First-principles data

monoclinic La2RuZn2 (C2/m) | r²SCAN | Bader volume averaged over La sites 25.0 Å3 | Bader volume averaged over Ru sites 23.4 Å3 | Bader volume averaged over Zn sites 22.3 Å3
orthorhombic Mg2Rh5Si3 (Cmc21) | r²SCAN | Bader volume averaged over Mg sites 5.3 Å3 | Bader volume averaged over Rh sites 19.2 Å3 | Bader volume averaged over Si sites 11.8 Å3
triclinic BaTi10O20 (P-1) | r2SCAN+U | Bader volume averaged over Ba sites 26.7 Å3 | Bader volume averaged over Ti sites 7.0 Å3 | Bader volume averaged over O sites 13.7 Å3
Ca2MgSi2 (C2/m) | r²SCAN | Bader volume averaged over Ca sites 15.4 Å3 | Bader volume averaged over Mg sites 7.5 Å3 | Bader volume averaged over Si sites 39.3 Å3
Hf2Ga (I4/mcm) | r²SCAN | Bader volume averaged over Hf sites 18.8 Å3 | Bader volume averaged over Ga sites 21.2 Å3
trigonal KLuCr2O8 (P-3m1) | r²SCAN | Bader volume averaged over K sites 20.0 Å3 | Bader volume averaged over Lu sites 12.1 Å3 | Bader volume averaged over Cr sites 7.3 Å3 | Bader volume averaged over O sites 18.4 Å3
cubic Zr2Mo (Fd-3m) | r²SCAN | Bader volume averaged over Zr sites 18.2 Å3 | Bader volume averaged over Mo sites 25.3 Å3
tetragonal CdGaAlS4 (I-4) | r²SCAN | Bader volume averaged over Cd sites 19.9 Å3 | Bader volume averaged over Ga sites 12.5 Å3 | Bader volume averaged over Al sites 5.2 Å3 | Bader volume averaged over S sites 30.4 Å3
monoclinic C16H14Br2CuN2O4 (C2/c) | r2SCAN+rVV10 | Bader volume averaged over N sites 11.3 Å3 | Bader volume averaged over H sites 6.5 Å3 | Bader volume averaged over Cu sites 11.2 Å3 | Bader volume averaged over C sites 9.5 Å3 | Bader volume averaged over O sites 13.4 Å3 | Bader volume averaged over Br sites 34.2 Å3
LaAl6 (P4/nbm) | r²SCAN | Bader volume averaged over La sites 23.3 Å3 | Bader volume averaged over Al sites 20.1 Å3
monoclinic LiCrP2S6 (C2/c) | r2SCAN+rVV10 | Bader volume averaged over Li sites 3.7 Å3 | Bader volume averaged over Cr sites 9.8 Å3 | Bader volume averaged over P sites 10.8 Å3 | Bader volume averaged over S sites 28.2 Å3
tetragonal LaPdIn5 (P4/mmm) | r²SCAN | Bader volume averaged over La sites 23.1 Å3 | Bader volume averaged over Pd sites 21.9 Å3 | Bader volume averaged over In sites 25.6 Å3